Simulation summary

| Formula | Symmetry | Method | Result |
|---|---|---|---|
| cubic Mg6BiSbN | F-43m, cubic | DFT (r2SCAN) | density 4.566 g/cm³; mean distance to the nearest neighbour 2.389 Å; lattice constant a 8.936 Å; mean distance from Bi to its 12 nearest neighbours 3.160 Å; mean distance from Sb to its 12 nearest neighbours 3.160 Å |
| SrCa2PdAl3Ge2 | Amm2 | DFT (r2SCAN) | density 4.336 g/cm³; mean distance to the nearest neighbour 2.798 Å; lattice constant a 4.448 Å; lattice constant b 12.28 Å; lattice constant c 7.018 Å; mean distance from Ca to its 15 nearest neighbours 3.327 Å |
| monoclinic yttrium tantalum selenide YTaSe4 | C2/c, monoclinic | DFT (r2SCAN) | density 6.494 g/cm³; mean distance to the nearest neighbour 2.564 Å; lattice constant a 8.201 Å; lattice constant b 14.18 Å; lattice constant c 6.408 Å; β of the conventional cell 126.5 ° |
| monoclinic Ag4Hg2SeSI4 | Cm, monoclinic | DFT (r2SCAN) | density 6.194 g/cm³; mean distance to the nearest neighbour 2.621 Å; lattice constant a 7.604 Å; lattice constant b 14.05 Å; lattice constant c 7.282 Å; β of the conventional cell 90.09 ° |
| trigonal Si6Ge5C | P31m, trigonal | DFT (r2SCAN) | density 3.968 g/cm³; mean distance to the nearest neighbour 2.187 Å; lattice constant a 6.506 Å; lattice constant c 6.206 Å; mean distance from C to its 4 nearest neighbours 1.952 Å; mean distance from Ge to its 4 nearest neighbours 2.395 Å |
| SnSi3S4Te4 | P1 | r²SCAN+D3(BJ) | density 3.839 g/cm³; mean distance to the nearest neighbour 2.285 Å; lattice constant a 6.803 Å; lattice constant c 7.872 Å; mean distance from Si to its 2 nearest neighbours 2.142 Å; mean distance from Sn to its 2 nearest neighbours 2.442 Å |
| YAlNb2O8 | C2 | DFT (r2SCAN) | density 5.482 g/cm³; mean distance to the nearest neighbour 1.891 Å; lattice constant a 6.765 Å; lattice constant b 10.56 Å; lattice constant c 4.914 Å; β of the conventional cell 132.1 ° |
| monoclinic zinc tin oxide ZnSnO3 | C2, monoclinic | hybrid DFT (HSE06) | density 4.586 g/cm³; mean distance to the nearest neighbour 1.961 Å; mean distance from Sn to its 4 nearest neighbours 1.947 Å |
| Mn2Co8AlIn5 | P2/m | DFT (r2SCAN) | density 8.863 g/cm³; mean distance to the nearest neighbour 2.571 Å; lattice constant a 7.404 Å; lattice constant b 4.271 Å; lattice constant c 7.429 Å; β of the conventional cell 109.4 ° |
| cubic potassium uranium bromide K2UBr6 | Fm-3m, cubic | DFT-PBEsol | density 4.246 g/cm³; mean distance to the nearest neighbour 2.977 Å; lattice constant a 10.76 Å; mean distance from K to its 12 nearest neighbours 3.804 Å |
| monoclinic niobium rhenium tungsten selenide Nb2ReWSe8 | Cm, monoclinic | r²SCAN+D3(BJ) | density 7.875 g/cm³; mean distance to the nearest neighbour 2.531 Å; lattice constant a 11.66 Å; lattice constant b 6.723 Å; lattice constant c 7.471 Å; β of the conventional cell 121.3 ° |
| tetragonal hafnium titanium silicide HfTi5Si4 | P4/m, tetragonal | DFT (r2SCAN) | density 5.644 g/cm³; mean distance to the nearest neighbour 2.527 Å; lattice constant a 6.777 Å; lattice constant c 3.396 Å; mean distance from Hf to its 4 nearest neighbours 2.706 Å; mean distance from Ti to its 4 nearest neighbours 2.613 Å |
| orthorhombic Ba2Mg4AgAuSi2 | Amm2, orthorhombic | DFT (r2SCAN) | density 4.916 g/cm³; mean distance to the nearest neighbour 2.847 Å; lattice constant a 6.483 Å; lattice constant b 6.489 Å; lattice constant c 11.77 Å; mean distance from Au to its 5 nearest neighbours 2.773 Å |
| orthorhombic Ca4Pd4AsP3 | Fmm2, orthorhombic | DFT (r2SCAN) | density 5.151 g/cm³; mean distance to the nearest neighbour 2.612 Å; lattice constant a 8.220 Å; lattice constant b 8.290 Å; lattice constant c 14.27 Å; mean distance from As to its 3 nearest neighbours 2.459 Å |
| orthorhombic AgNi2Pd2Sn intermetallic | Imm2, orthorhombic | DFT (r2SCAN) | density 10.16 g/cm³; mean distance to the nearest neighbour 2.566 Å; lattice constant a 4.798 Å; lattice constant b 5.513 Å; lattice constant c 6.881 Å; mean distance from Ni to its 6 nearest neighbours 2.473 Å |
| MgZn7SeTe7 | Pmm2 | hybrid DFT (HSE06) | density 5.249 g/cm³; mean distance to the nearest neighbour 2.622 Å; lattice constant a 4.336 Å; lattice constant b 8.655 Å; lattice constant c 12.26 Å; mean distance from Mg to its 4 nearest neighbours 2.693 Å |